Computed values

We ran DFT (PBEsol) on Nb4 Ta3 W1 [Pmmm, no. 47] and found that its average DOS within approximately ±0.4 eV of the Fermi level is 1.232 states/eV per atom and its ΔH_mix relative to Ta₃W₅ (Pmmm) and Ta₃Nb₅ (Pmmm) is 11.62 meV per atom.
When TaNbP2 [Cm] is calculated with PBE+SOC, the average DOS within approximately ±0.4 eV of the Fermi level is 0.213 states/eV per atom.
When Hf2 Si4 Ti1 V1 [Pm, no. 6] is calculated with DFT (r2SCAN), the average DOS within approximately ±0.4 eV of the Fermi level is 0.426 states/eV per atom.
When Pt1 Se3 Te1 Zr1 [P3m1, no. 156] is calculated with DFT (PBEsol), the average DOS within approximately ±0.4 eV of the Fermi level is 0.247 states/eV per atom.
When Va_{Si}⁰ (site 3 of 3) in Ge1 Si7 [R3, no. 146] (32-atom cell) is calculated with DFT (PBEsol), the average DOS within approximately ±0.4 eV of the Fermi level is 0.185 states/eV per atom.
When Ag3Au3In2 [Pmm2] is calculated with r2SCAN+rVV10, the average DOS within approximately ±0.4 eV of the Fermi level is 0.256 states/eV per atom.
When Co substituting for Cr (next to 12 Cr and 2 P) in Cr3P [I-4] (4.17% Co) is calculated with DFT (PBE), the average DOS within approximately ±0.4 eV of the Fermi level is 1.008 states/eV per atom.
When Va_{Sn}⁰ (site 2 of 2) in C5 Ge1 Si4 Sn2 [P3m1, no. 156] (36-atom cell) is calculated with DFT (PBEsol), the average DOS within approximately ±0.4 eV of the Fermi level is 0.157 states/eV per atom.
We ran WC on Au_{Ag} in Ag1 Lu2 Tl1 [Fm3̄m, no. 225] (12.5% Au) and found that its average DOS within approximately ±0.4 eV of the Fermi level is 0.677 states/eV per atom.
When Co6 Mo1 Ta1 [P4/mmm, no. 123] is calculated with DFT (PBE), the average DOS within approximately ±0.4 eV of the Fermi level is 0.923 states/eV per atom, the spin polarization near EF is -7.40 % and the maximum atom-resolved spin moment is 0.273 Bohr magnetons.
We ran DFT (PBEsol) on Va_{Th}⁰ in Co17 Th2 [R3̄m, no. 166] (38-atom cell) and found that its average DOS within approximately ±0.4 eV of the Fermi level is 1.211 states/eV per atom, its spin polarization near EF is -62.00 %, its cell spin magnetic moment is 49.69 Bohr magnetons and its maximum atom-resolved spin moment is 1.792 Bohr magnetons.
When S_{C} in C1 Hf2 O1 [R3̄m, no. 166] (25% S) is calculated with DFT (r2SCAN), the average DOS within approximately ±0.4 eV of the Fermi level is 0.297 states/eV per atom.
We ran DFT (PBEsol) on P_{N} (next to 3 Hf and 3 Zr) in Hf1 N3 Ti1 Zr1 [P3m1, no. 156] (16.7% P) and found that its average DOS within approximately ±0.4 eV of the Fermi level is 0.349 states/eV per atom.
When As substituting for Si in A15 V3Si [Pm-3n] (25% As) is calculated with revPBE (remark: doubtful), the average DOS within approximately ±0.4 eV of the Fermi level is 1.072 states/eV per atom.
When Cr2 N5 Ti3 [C2/m, no. 12] is calculated with DFT (r2SCAN), the average DOS within approximately ±0.4 eV of the Fermi level is 0.335 states/eV per atom, the spin polarization near EF is -26.84 % and the maximum atom-resolved spin moment is 2.189 Bohr magnetons.
We ran DFT (r2SCAN) on P_{S} (site 1 of 2) in Ge1 S1 Se1 [P3m1, no. 156] (12.5% P) and found that its average DOS within approximately ±0.4 eV of the Fermi level is 0.231 states/eV per atom.
We ran GFN1-xTB (tight binding) on Mo_{Nb}⁰ in Mo1 Nb1 Se4 [P6̄m2, no. 187] (24-atom cell) (remark: doubtful: it relaxed to a cell whose proportions differ from the given one's by over 8%) and found that its average DOS within approximately ±0.4 eV of the Fermi level is 0.429 states/eV per atom.
When Nb2 Sn6 V4 Y1 [C222, no. 21] is calculated with DFT (PBE), the average DOS within approximately ±0.4 eV of the Fermi level is 0.634 states/eV per atom and the ΔH_mix relative to YNb₆Sn₆ (P6/mmm) and YV₆Sn₆ (P6/mmm) is 13.80 meV per atom.
When Mn substituting for Nb in NbNiSi [F-43m] (1 in 8) is calculated with DFT (PBEsol) (remark: doubtful), the average DOS within approximately ±0.4 eV of the Fermi level is 0.623 states/eV per atom and the spin polarization near EF is 2.18 %.
We ran DFT (PBEsol) on Mg3Li2Au [P-3m1] and found that its average DOS within approximately ±0.4 eV of the Fermi level is 0.342 states/eV per atom and its ΔH_mix relative to MgAu (Pm3̄m) and MgLi (Pm3̄m) is -76.61 meV per atom.
We ran DFT (PBE) on Fe2 Ni2 Pd1 Pt3 [Cmmm, no. 65] and found that its average DOS within approximately ±0.4 eV of the Fermi level is 0.923 states/eV per atom, its spin polarization near EF is -49.15 % and its maximum atom-resolved spin moment is 3.221 Bohr magnetons.
When Ni1 Se2 [Pa3̄, no. 205] is calculated with DFT (PBEsol), the average DOS within approximately ±0.4 eV of the Fermi level is 0.590 states/eV per atom.
We ran WC on Va_{Se}⁰ (site 3 of 4) in Nb3 Se8 Ta1 [P2/m, no. 10] (24-atom cell) and found that its average DOS within approximately ±0.4 eV of the Fermi level is 0.645 states/eV per atom.
We ran DFT (PBE) on Cd_{Ga} in Al1 Ga1 Mo6 [Pm3̄, no. 200] (1 in 4) and found that its average DOS within approximately ±0.4 eV of the Fermi level is 0.445 states/eV per atom.
We ran optB88-vdW on ZnSiSb2 [R3m] and found that its average DOS within approximately ±0.4 eV of the Fermi level is 0.214 states/eV per atom.
We ran DFT (PBE) on Va_{Pt}⁰ (next to 8 Al, 5 Pt and 1 Ru) in Al5 Ni1 Pt2 Ru2 [P4mm, no. 99] (40-atom cell) and found that its average DOS within approximately ±0.4 eV of the Fermi level is 0.437 states/eV per atom.
When C1 Nb1 [P6₃/mmc, no. 194] is calculated with DFT (r2SCAN), the average DOS within approximately ±0.4 eV of the Fermi level is 0.450 states/eV per atom.
When Ag_{Cu} in Be1 Cu1 Ir1 Li1 [F4̄3m, no. 216] (1 in 8) is calculated with DFT (PBEsol), the average DOS within approximately ±0.4 eV of the Fermi level is 0.264 states/eV per atom.
When PuNi3-type ThFe3 [R-3m] is calculated with DFT (PBEsol), the average DOS within approximately ±0.4 eV of the Fermi level is 1.226 states/eV per atom, the spin polarization near EF is -39.17 % and the maximum atom-resolved spin moment is 2.210 Bohr magnetons.
We ran r2SCAN+SOC on Ti_{W} (site 1 of 3) in Ge1 Si7 Ta1 W3 [Cm, no. 8] (16.7% Ti) and found that its average DOS within approximately ±0.4 eV of the Fermi level is 0.224 states/eV per atom.
We ran PBE+rVV10L on Va_{Zr}⁰ in H2 Ti1 Zr1 [Pmmm, no. 47] (32-atom cell) and found that its average DOS within approximately ±0.4 eV of the Fermi level is 0.616 states/eV per atom.
We ran DFT (PBEsol) on CoNiAl [P3m1] and found that its average DOS within approximately ±0.4 eV of the Fermi level is 1.022 states/eV per atom, its spin polarization near EF is -31.28 % and its maximum atom-resolved spin moment is 1.063 Bohr magnetons.